With r²SCAN on HSE06 geometries, we obtain for a Ti_Zr center in baddeleyite (O2Zr) (charge -1, spin 1/2, about C1 symmetry, nucleus: Zr with 7 O at 2.08 to 2.27 Å, 3.45 Å from the atom with the most spin) (remark: hardly checked against measurements for such a metal; the isotropic part lacks core polarization; in a test radical the isotropic part was over 25% off the all-electron value) a Zr-91 spin-dipolar hyperfine constant A_dip (A∥ = A_iso + 2A_dip) of 0.21 MHz.